BEEF-vdW predicts that Mo2Ru (#139) has a basal-plane ρλ of 4.582 10⁻¹⁶ Ω m² and a ρλ along the c-axis of 6.430 10⁻¹⁶ Ω m².
hybrid DFT (HSE06) gives Ag2InGaSeTe3 (#1) (external pressure of 4 GPa) a volume per atom of 28.7 Å3/atom.